DFT results

Q: What does PBEsol give for stannite Cu2CdSnS4 (space group I-42m)?
A: The G_Hill is 25.20 GPa, the VRH Young's modulus is 67.96 GPa, the c11 is 95.10 GPa, the c12 is 66.60 GPa, the c13 is 63.87 GPa and the c33 is 93.87 GPa.

Task: estimate the PET-OMat-S (machine-learned potential) result for Bi1 Ca4 I1 Te2 (space group I4/mmm).
Answer: G_Hill 19.16 GPa, VRH Young's modulus 47.04 GPa, c11 72.65 GPa, c12 10.84 GPa, c13 10.07 GPa and c33 54.03 GPa

Q: What does PET-OMat-S+D3(BJ) (machine-learned potential) give for ordered Zn0.5Hg0.5Se (space group Cm)?
A: The G_Hill is 17.94 GPa, the VRH Young's modulus is 48.40 GPa, the highest zone-center phonon frequency of the computed cell is 208.1 cm-1, the mixing enthalpy with respect to P63mc ZnSe and P63mc HgSe is 20.27 meV atom⁻¹, the Poisson's ratio (Voigt–Reuss–Hill average) is 0.349 and the vL (polycrystal) is 3.374 km s⁻¹.

Task: estimate the Stillinger-Weber (force field) result for Hg6 S3 Se2 Te1 (space group P31m).
Answer: G_Hill 20.19 GPa, VRH Young's modulus 54.22 GPa, c11 86.33 GPa, c12 45.69 GPa, c13 40.80 GPa and c33 89.61 GPa

Task: estimate the PBEsol result for Pd2 Pt1 Zr1 (space group P4/mmm).
Answer: G_Hill 97.81 GPa, VRH Young's modulus 254.8 GPa, c11 313.4 GPa, c12 178.1 GPa, c13 160.0 GPa and c33 311.7 GPa

Task: estimate the PBEsol result for Al3 N1 P2 (space group Imm2).
Answer: G_Hill 57.45 GPa, VRH Young's modulus 146.7 GPa, Poisson's ratio (Voigt–Reuss–Hill average) 0.277, hardness (Vickers, empirical estimate) 8.676 GPa and vL (polycrystal) 8.396 km s⁻¹

Q: What does PET-OMat-S (machine-learned potential) give for Mg2 P3 Sb1 Si2 (space group C2)?
A: The G_Hill is 25.51 GPa, the VRH Young's modulus is 67.25 GPa, the Poisson's ratio (Voigt–Reuss–Hill average) is 0.318, the vL (polycrystal) is 5.789 km s⁻¹, the vt (polycrystal) is 2.990 km s⁻¹ and the Debye temperature derived from elastic moduli is 349.2 K.

Q: What does GFN1-xTB (tight binding) give for As1 Ga6 N5 (space group P31m)?
A: The G_Hill is 46.24 GPa, the VRH Young's modulus is 117.3 GPa, the c11 is 153.3 GPa, the c12 is 55.71 GPa, the c13 is 43.55 GPa and the c33 is 168.9 GPa.